r2SCAN meta-GGA predicts that the 18 non-hydroxyl O atoms (those within 4 Å of the defect) at an O vacancy holding two H (charge +2; as one H on metal and a hydroxyl; the missing O was bonded to 2 In and 2 Zn; nearest metals Zn at 1.9 Å, In at 2.2 Å, In at 2.2 Å, Zn at 2.6 Å and Zn at 3.5 Å) in a-In–Ga–Zn–O with cation ratio In:Ga:Zn = 2:1:1 (remark: not checked against measurements; a learned potential made the glass; without the cell's charged background, about 0.2 eV higher per unit of positive charge) has an average initial-state O 1s core-level binding energy shift relative to the same atoms in the defect-free structure of 0.19 eV. r2SCAN+rVV10//rev-vdW-DF2 gives H loss from cyclo[C(CHC)CH(O)CCHCHCH]* to the surface, giving cyclo[C(CHC)CCHCHCCH(O)]* + H*, on Ru(10-15) (remark: the same calculation in rev-vdW-DF2 missed its lab check) an activation energy from the adsorbed reactant of 0.76 eV. r2SCAN ΔSCF on r2SCAN+rVV10 geometries predicts that a C atom (bonded to H and 2 C; one of 2 alike) of intact adsorbed NiCp2 on bare RuAl(110) (coverage 1.00 per nm²) (remark: not checked against measurements; partly dissociated, with a bond stretched by over 18%) has a XPS chemical shift of C 1s vs. C bonded to 4 H in CH4(g) (adsorbate-free surface work function added) of -2.33 eV, an initial-state contribution to ΔCEBE(C 1s) w.r.t. C bonded to 4 H in an isolated CH4 molecule, with the work function φ of the adsorbate-free slab added of 1.90 eV and a core-hole relaxation component of the carbon 1s binding energy shift relative to C bonded to 4 H in an isolated CH4 molecule, vacuum-aligned by adding the work function of the adsorbate-free slab of -4.23 eV. r2SCAN-D4//ωB97X-D3(BJ) predicts that the gas-phase dissociative electron attachment e⁻ + AlHF → AlH⁻ + F (remark: not checked against measurements) has a thermodynamic threshold energy at 0 K of 5.13 eV. HSE06 + Boltzmann transport with a constant relaxation time gives CaCu in P21/m (relaxed using the r2SCAN functional, b the shortest axis and c the longest) (remark: the same calculation in r2SCAN missed its lab check on Hall coefficients for a constant mean free path; so anisotropic that a polycrystal's value can lie far from the mean) a directional mean of the ordinary Hall coefficient for ωcτ ≪ 1 at 295 K (RH < 0 for electrons) of -2.71 ×10⁻¹⁰ m³/C. r2SCAN+rVV10 with HSE06 band edges predicts that an Au-on-In substitution in zinc-blende InP has a zero-phonon line for electron capture in charge state 0 of 0.86 eV. r2SCAN+rVV10 gives the reaction Al-N + NH3 → Al-NH2 + H-N of one molecule with one Al-N bond in amorphous AlN (at one 2.06 Å bond picked as typical, with the attacked Al bonded to 4 N, and the leaving N to 5 Al at angles of 90°, 96°, 110° and 154° to the bond) (remark: a learned potential made the glass; the molecule falls apart with no barrier) a calculated Eg (supercell, Γ, product state) of 2.88 eV. HISS gives a Ta interstitial defect in 4H-SiC in P63mc (total magnetic moment 1 μB for q = 0 and 0 μB for q = -1) (remark: such values missed their lab check) a photoluminescence linewidth at 0 K for recombination of a valence-band hole with the defect in charge state -1 of 0.41 eV. r2SCAN meta-GGA predicts that a Nb-on-Al substitution in alpha-Al2O3 in R-3c (remark: the spin is unsure) has a μ_Nb in the PAW sphere at defect charge state q = -1 of 2.16 μB. rev-vdW-DF2 gives the band of the Si-O stretch of OH bonded to Si (mixed with the motion of the slab's own bonds; the higher in wavenumber of 2 such; one mode per cell) at the reacting site before the step O-H* + SiPh(OMe)3 → O-SiPh(OMe)2* + MeOH on amorphous SiO2 surface with 4.1 OH groups per nm² (cell area 1.5 nm²) (remark: one small patch, and a learned potential made the glass) a mean length of the bonds involved in the stretch of 1.634 Å. HSE06 (relaxed in HSE06) predicts that one added water molecule (whole or as two hydroxyls) in amorphous In-Ga-Zn oxide (In:Ga:Zn = 10:1:1) (at a site beside a void where it rests at charge 0 as two hydroxyls, with O bonded to Zn at 2.11 Å, In at 2.16 Å, In at 2.26 Å, and O bonded to Zn at 2.10 Å, In at 2.14 Å, In at 2.39 Å, Fermi level at the conduction band minimum, against water vapour) (remark: a learned potential made the glass; not checked against measurements, and a related check on crystals missed; without dispersion; one site in one model) has a formation energy of the defect in the 0 charge state of -0.94 eV. HSE06+rVV10 on r2SCAN+rVV10 geometries predicts that one Ir atom on a perfect, vacancy-free 1H-WSe2 ML sheet (freestanding) (remark: not checked against measurements) has a ΔE‡ for passage through the sheet from the most stable site of 1.41 eV. DFT (PBEsol) gives layered hexagonal (held flat) AlN with Zn on 16.7% of the cation sites and Ta on 8.33% of the cation sites (stress-free, one quasi-random Al36Zn8Ta4N48 cell) (remark: not checked against measurements) a total energy difference with respect to the wurtzite phase of 171.7 meV per formula unit. r2SCAN+rVV10 predicts that a surface Cu atom (bonded to 9 Cu, and to B and Br of the adsorbate; 0.1 Å above the adsorbate-free surface's top heavy atom; one of 3 alike) beside intact adsorbed BBr3 on uncovered (111) face of copper (θ = 1.14 nm⁻²) (remark: at best metastable, as a reacted form is lower) has a shortest Cu–Cu bond of 2.50 Å, a d_max(Cu–Cu) of 2.56 Å, a length of the Cu-B bond to the adsorbed species of 2.24 Å and a length of the Cu-Br bond to the adsorbed species of 2.55 Å. HSE06 on r2SCAN+rVV10 geometries gives baddeleyite-type (P21/c) Hf0.5Zr0.5O2 with 1.56% of O sites left empty and no charge compensation of the vacancies (in-plane lattice fixed to the polar phase's (001) plane at +2% biaxial strain, most stable orientation of this phase, one Hf16Zr16O63 special quasirandom structure) (remark: not checked against measurements) a calculated band gap Eg (counting any defect levels) of 2.4 eV. PBE0-D3(BJ)//ωB97X-D3(BJ) gives the gas-phase dissociative ionization e⁻ + CHFClBr → CFClBr⁺ + H + 2 e⁻ a thermodynamic threshold energy at 0 K of 12.05 eV. r2SCAN-D4/SMD//B3LYP-D4 with no outer waters gives the aqueous conversion of [In(C3H2O4)(H2O)4]⁺ (octahedral, singlet, ligand bound by 2 carboxyl O) to [In(C3H3O4)(OH)(H2O)4]⁺ (octahedral, singlet, ligand bound by 1 carboxyl O, protonated at carboxyl O) (balanced by liquid water; ligand, in any protonation state: malonate) (remark: not checked against measurements) a standard Gibbs energy difference (products − reactants) at 25 °C of 10.9 kJ mol⁻¹. r2SCAN meta-GGA predicts that an O atom (bonded to 3 In; 3.48 Å from the defect) at an O vacancy (charge +2; the missing O was bonded to 3 In and 1 Ga; nearest metals In at 2.0 Å, In at 2.2 Å, Ga at 2.8 Å, In at 2.8 Å and In at 3.5 Å) in a-InGaZnO4 cooled at a rate of 270 × 10¹² K/s (remark: not checked against measurements; a learned potential made the glass; the structure isn't a minimum in HSE06; includes a lasting rearrangement of the glass; without the cell's charged background, about 0.2 eV higher per unit of positive charge; with the core hole its sign may differ) has an initial-state contribution to the O 1s binding energy shift from the average over O atoms in the defect-free film of -0.34 eV and an initial-state O 1s core-level shift (CLS) from the same atom's binding energy in the pristine structure of -0.07 eV. rev-vdW-DF2//r2SCAN+rVV10 predicts that the etch step *W + *Br → WBr(g) (the W is an adatom, and takes Br from the terrace) on W(110) with 0.9 Br per nm² on its terrace (1.13 nm² cell) (remark: not checked against measurements; a higher saddle may lie on the way; the open-shell product is less sure) has a highest overall barrier between any state and a later state, with the desorption step counted of 7.56 eV. detailed balance with unit sticking on RPBE//rev-vdW-DF2 gives NH3 adsorbed on the (10-12) facet of NbSi2 with Si as the terminating layer (remark: the same calculation in rev-vdW-DF2 missed its lab check on binding energies) a log10 k_des(200 °C) in s⁻¹ of 12.0, a log10 k_des(300 °C) in s⁻¹ of 12.6 and a log10 k_des(400 °C) in s⁻¹ of 13.0. PBE0-D3(BJ)//ωB97X-D3(BJ) predicts that gaseous WF3(OH) (name: trifluoro(hydroxo)tungsten) has a ΔE_elec(triplet − singlet) of 0.36 eV. transition-state theory with Eckart tunneling on PW6B95-D3(BJ)//ωB97X-D3(BJ) gives the gas-phase oxidative addition Rh(hfac)(CO) + NH3 → RhH(hfac)(NH2)(CO) (hfac: hexafluoroacetylacetonate) (remark: the same calculation in ωB97M-V missed its lab check on rates; may be far slower at low pressure; the pair may be trapped as a complex) a log₁₀[k∞(100 °C)/(cm³ molec⁻¹ s⁻¹)] of -14.8, a log₁₀[k∞(200 °C)/(cm³ molec⁻¹ s⁻¹)] of -14.7, a log₁₀[k∞(300 °C)/(cm³ molec⁻¹ s⁻¹)] of -14.6 and a log₁₀[k∞(400 °C)/(cm³ molec⁻¹ s⁻¹)] of -14.4. ωB97M-V/SMD//B3LYP-D4 with no outer waters predicts that the aqueous equilibrium [TaO(OH)3(H2O)2] + C7H6O2 ⇌ [Ta(C7H5O2)(OH)4(H2O)] + H2O (ligand, in any protonation state: benzoate) (remark: not checked against measurements, and ωB97M-V/SMD's mean absolute error on binding constants is 8.1 log units) has a log10 equilibrium constant (25 °C) of 4.8 and a standard reaction Gibbs energy at 25 °C of -27.3 kJ mol⁻¹. r2SCAN+rVV10 predicts that w-Al0.926Mg0.037Hf0.037N with a 180° domain wall on (10-10) (zigzag inversion domain boundary (IDB*), single random configuration of 216 sites) has a d_mean(Al) inside a domain of 1.894 Å, a d_mean(Mg) inside a domain of 2.035 Å, a d_mean(Hf) inside a domain of 2.028 Å, a lav(Al), domain wall of 1.888 Å, a lav(Mg), domain wall of 2.042 Å and a lav(Hf), domain wall of 2.028 Å. ωB97X-D3(BJ) predicts that gaseous HfI(NMe2)3 (name: tris(dimethylamido)iodohafnium) has a zero point energy (ZPE) of 6.717 eV. RPBE on rescaled r2SCAN geometries gives a freestanding (010) thin film (t = 1.84 nm) of NiSi in Pnma (d = 11 ML, current parallel to [100], T = 300 K) (remark: not checked against measurements) a ballistic conductance per unit width of 14.2 G₀/nm, a Sharvin conductance per unit area of 0.591 ×10¹⁵ S/m², a specific ballistic conductance (G/A) divided by its bulk value of 0.927 and a σ/σ_bulk (same constant τ) of 0.680. PBE0-D3(BJ)//ωB97X-D3(BJ) gives dissociative electron attachment to gas-phase Mo(O)HCl yielding H⁻ and MoOCl (remark: not checked against measurements) a thermodynamic threshold energy at 0 K of 2.22 eV. B3LYP-D4/C-PCM gives Si(OSiH3)2F–OSiH3 + H2O (aqueous Si–O cleavage assisted by NH3, SiO2 cluster model) (1 M etchant, 3 more waters treated explicitly, associative channel) (remark: this method missed its lab check) a Gibbs energy change at 25 °C on going from the structure at the foot of the ωB97M-V barrier to the one at its top of 61.2 kJ mol⁻¹. r2SCAN meta-GGA gives Si in Fd-3m (under a constant hydrostatic tension of 2 GPa, in shear on (111) along [11-2], other stresses relaxed, stress and strain counted from the hydrostatic state) a strain perpendicular to the slip plane at a shear strain of 1.4% of 0.0 %, a strain perpendicular to the slip plane at a shear strain of 3.5% of 0.0 %, a strain perpendicular to the slip plane at a shear strain of 7% of 0.1 %, a strain perpendicular to the slip plane at a shear strain of 10.5% of 0.2 %, a strain perpendicular to the slip plane at a shear strain of 14% of 0.2 % and a strain perpendicular to the slip plane at a shear strain of 17.5% of 0.2 %. HSE06 hybrid DFT gives an O vacancy near the interface of amorphous Al2O3 on cubic bixbyite In2O3(001) (0.0 Å into the bixbyite In2O3 from interface 1, at a site bonded to 1 Al + 2 In) (remark: one site in one model; not converged with the cell's size; this method missed its lab check) a U_eff (q = +1) of -0.70 eV. r2SCAN+rVV10 gives charge-compensated Y/Ge co-doped polar orthorhombic Hf0.5Zr0.5O2 (Pca2_1) with Y on 6.25% and Ge on 3.12% of cation sites and vacancies on 1.56% of O sites (no applied stress, random alloy modelled by one Zr15Hf14Y2GeO63 SQS, single-domain, axis convention: 1 the longest axis, 3 parallel to P on the fluorite-referenced branch) (remark: functionals disagree widely) an e33^clamped-ion of 0.58 C m⁻² and an internal-strain term of e33 of -1.76 C m⁻². DFT (PBEsol) gives As migration by the interstitial mechanism in zinc-blende GaP in F-43m (path: the lowest for long-range travel, charge -1) (remark: a rival form or path lies close; not checked against measurements) a pressure derivative of the migration barrier, dE_m/dP of -0.3 Å3, a biaxial strain sensitivity of the activation energy for migration, (001) plane, tension positive, signed minimum over orientations of -43 meV/%, a biaxial strain sensitivity of the activation energy for migration, (001) plane, tension positive, signed maximum over orientations of 91 meV/%, a lowest (signed) strain coefficient of the migration energy among orientations, under uniaxial tension along [110] of -21 meV/% and a highest change in migration barrier per unit tensile strain over all orientations, uniaxial stress along [110] of 105 meV/%.